First-principles data

According to LAK on r²SCAN geometries, a Zn atom (bonded to 4 O at 1.89 to 2.09 Å) in amorphous 1:1:2 indium-gallium-zinc oxide (quenched structure 7, no defects) (remark: such values missed their lab check; a learned potential made the glass) has a quadrupole coupling C_Q of ⁶⁷Zn of 30.8 MHz.

According to r²SCAN+rVV10, a single Bi adatom on θ-TaN(0001) where NH fills every position of the next N (without surface reaction) (remark: this method missed its lab check; the intact adatom is only metastable; the program warned about an electronic state; the slab's magnetism may be an artefact; an idealized termination) has a binding energy against the free atom (positive if bound) of 0.43 eV.

At the HSE06 ΔSCF on r²SCAN geometries level, an O atom (of a hydroxyl; neighbours Ga at 1.87 Å (which has 4 O), In at 2.37 Å (6 O); H at 0.970 Å; 0.97 Å from the defect) at interstitial H (charge -1; as a hydroxyl; nearest metals Ga at 2.4 Å, In at 2.7 Å, Ga at 3.0 Å, Ga at 3.3 Å and Ga at 3.4 Å) in amorphous 1:4:1 indium-gallium-zinc oxide (remark: a learned potential made the glass; metals trap two of the electrons, and in HSE06 such forms are almost never as stable as charge +1; includes a lasting rearrangement of the glass; without the cell's charged background, about 0.2 eV higher per unit of positive charge) shows a core-level O 1s binding-energy shift (relative to its element's mean in the defect-free film) of 1.30 eV.

According to RPBE, Cu/V(110), single adatom at a close-packed step (remark: the same calculation in r2SCAN+rVV10 missed its lab check on barriers) has a hopping barrier along the step's foot of 0.222 eV, a Ehrlich-Schwoebel barrier by a hop (descent saddle less terrace saddle) of 0.602 eV and a Ehrlich-Schwoebel barrier by exchange (descent saddle less terrace saddle) of 0.411 eV.

According to G0W0@ωB97X-D3(BJ)//ωB97X-D3(BJ), gaseous Mn(MeCp)(CO) (name: carbonyl(methylcyclopentadienyl)manganese) (remark: not checked against measurements) has a binding energy of occupied level 25 (counted from the highest, with levels of like energy grouped) of 18.2 eV, a binding energy of occupied level 26 (counted from the highest, with levels of like energy grouped) of 21.4 eV, a binding energy of occupied level 27 (counted from the highest, with levels of like energy grouped) of 22.4 eV, a binding energy of occupied level 28 (counted from the highest, with levels of like energy grouped) of 23.9 eV, a binding energy of occupied level 29 (counted from the highest, with levels of like energy grouped) of 26.9 eV and a binding energy of occupied level 30 (counted from the highest, with levels of like energy grouped) of 33.6 eV.

According to r²SCAN+rVV10 on rescaled rev-vdW-DF2 geometries, inward diffusion of S at the Si-terminated NiSi2(111) surface (2.0 S atoms/nm², from its most stable site on the surface to that up to 2.58 Å deep) (remark: not checked against measurements; the saddle leads to a state with a displaced host atom) has an overall barrier (without zero-point energy) of 4.58 eV.

At the rev-vdW-DF2 level, CH$_3$OH(ads) → CH$_3$O(ads) + H(ads) on chd-precovered (1.2 nm⁻²) Ru(10$\bar{1}$5) (1.69 nm² cell, chd: 1,3-cyclohexadiene) (remark: this method missed its lab check on clean surfaces' barriers; the clean surface's cell may differ in width) shows an energy of the transition state less that on the clean surface, both relative to the gas of 0.36 eV.

According to r²SCAN on HSE06 geometries, a titanium dopant on a lanthanum site in A-La$_2$O$_3$ (charge 0, spin 1/2, about Cs symmetry, nucleus: Ti with 4 O at 1.91 to 2.03 Å, part of the defect and with the most spin) (remark: transition-metal guests' couplings missed their lab check; the orbital term is left out, and may be large; in a test radical the isotropic part was over 25% off the all-electron value) has an axial ⁴⁷Ti hyperfine coupling b (A∥ = a + 2b) of 15.2 MHz.

According to PBEsol ΔSCF on r²SCAN+rVV10 geometries, a Br atom (in BBr2; bonded to B; one of 2 alike) of the adsorbed product of the step O-H* + BBr3 → O-BBr2* + HBr on hydroxylated α-cristobalite SiO$_2$(101) (single silanols, 4.9 OH/nm²) (adsorption density 0.61 nm⁻²) (remark: not checked against measurements; the product may have lower forms) has a core-level Br 3d5/2 binding-energy shift (relative to Br bonded to B in gaseous BBr3) of -0.89 eV.

According to r²SCAN molecular dynamics, one impact of a neutral 35 eV Ar atom on freestanding monolayer h-BN (incident along the normal, on a line that passes 0.71 Å from B at the top and 0.73 Å from N at the top, slab at 0 K) (remark: one trajectory, not a mean) has a greatest depth of the Ar (below the host's highest atom, negative above it) of -0.47 Å, a closest approach of the projectile to any B atom of 1.39 Å, a closest approach of the projectile to any N atom of 1.68 Å, a greatest recoil energy of any of the slab's B atoms of 5.66 eV and a greatest recoil energy of any of the slab's N atoms of 10.62 eV.

At the r²SCAN+rVV10 level, Si(100)-p(2×2) + 1.7 S/nm², adsorbed on the bare buckled-dimer surface (1.18 nm² supercell) shows a mean Bader charge (added S bonded to 2 Si) of -1.26 e and a mean S-Si bond length (added S bonded to 2 Si) of 2.168 Å.

According to transition-state theory on r²SCAN+rVV10 with PBEsol's prefactor, an isolated Au adatom at the B-type step (triangular microfacet) on Zr(0001) (remark: this method missed its lab check on barriers; the slab's magnetism may be an artefact) has a rate per path of descending the step by a hop (25 °C) of 2.9 s⁻¹, a rate per path of descending the step by a hop (100 °C) of 660 s⁻¹, a rate per path of descending the step by a hop (250 °C) of 330000 s⁻¹ and a rate per path of descending the step by a hop (400 °C) of 1e+07 s⁻¹.

According to DFT-HSE06, a palladium dopant on an aluminum site in AlN (charge 0, spin 3/2, about C3v symmetry, nucleus: N with 3 Al at 1.86 to 1.88 Å and 1 Pd at 2.08 Å, 2.08 Å from the atom with the most spin, mean of 4 alike) has a net p spin on the atom (in its PAW sphere) of 0.211 electrons.

According to RPBE, diffusion of the Ti vacancy along the coincidence interface of C54 TiSi2(001) with Si-terminated 3C-SiC(111) (surface unit cell ratio 3:7, rotation angle 10.7°, SiC strain 1.6% and 1%, axis convention a < b < c) (remark: the same calculation in r2SCAN missed its lab check; an idealized interface) has a migration barrier (along [110]) of 2.65 eV, a migration barrier (in the plane, perpendicular to [110]) of 1.99 eV, a migration barrier in the easiest direction minus the bulk's of -1.59 eV and a migration barrier in the easiest direction minus the bulk's, plus the segregation energy of -3.48 eV.

According to RPBE//rev-vdW-DF2, SiH3CH3 adsorbed on Si-terminated TaSi2(10-12) precovered with 11.8 Si per nm² (1.53 nm² cell) (remark: the same calculation in rev-vdW-DF2 missed its lab check on clean surfaces) has an adsorption energy (negative if bound) of 0.24 eV.

According to transition-state theory on r²SCAN+rVV10, the reaction Si3H8(g) + H* → Si2H5* + SiH4(g) (exchange with a surface group; the molecule's Si atom gives one of its own H atoms to the leaving group, and takes the surface's) at a surface Ge atom on H-covered Ge(001)-2×1 (2.56 nm² cell) (remark: not checked against measurements) has a log10 of the rate of crossing the barrier in s⁻¹ (from the gas at 1 Torr, per free site, 300 °C) of -11.2, a log10 of the rate of crossing the barrier in s⁻¹ (from the gas at 1 Torr, per free site, 400 °C) of -9.2, a log10 of the rate of crossing the barrier in s⁻¹ (from the gas at 1 Torr, per free site, 500 °C) of -7.8, a log10 of the rate constant of crossing the barrier in s⁻¹ (from the adsorbed state, 300 °C) of -2.7, a log10 of the rate constant of crossing the barrier in s⁻¹ (from the adsorbed state, 400 °C) of -0.4 and a log10 of the rate constant of crossing the barrier in s⁻¹ (from the adsorbed state, 500 °C) of 1.4.